P1 Ru2 Sb1(100) surface (Pmn2_1, no. 31), 7.9 Å thick film | PBE | work function: 4.66 eV
Co2 Ni1 Si6(10-10) surface (P-3m1, no. 164), 9.9 Å thick film | r2SCAN | work function: 5.04 eV
TiMoC (I-4m2), (100) surface, 8.5 Å film | LDA | work function: 4.31 eV
Li4 N2 Sr1(110) surface (I4_1/amd, no. 141), 6.7 Å thick film | WC | work function: 2.58 eV
1T-titanium(IV) selenide, 2D slab, 3-layer | PBE | work function: 5.34 eV
Ce1 Sn3, thin (111)-oriented layer, ca. 8 Å thick, outermost cerium exchanged for lanthanum | PBE | work function: 3.77 eV
Cd3 Sc1(0001) surface (P6_3/mmc, no. 194), 9.6 Å thick film | optB86b-vdW | work function: 4.10 eV
Co1 Hf1 Ni1 Si2(100) surface (I-4m2, no. 119), 3.7 Å thick film | PBE | work function: 4.18 eV
carbon, P_C defect in a sheet, 2.08% P-doped | PW91 (remark: doubtful) | work function: 4.41 eV
Fe2 Pd1 Pt1(110) surface (Pmmm, no. 47), 8.7 Å thick film | LDA | work function: 5.11 eV
AlB2-type CaGa2(11-20) surface, 4.3 Å thick film | PBEsol | work function: 3.46 eV
C5 Ta4 V1(010) surface (Immm, no. 71), 4.4 Å thick film | PBEsol | work function: 3.45 eV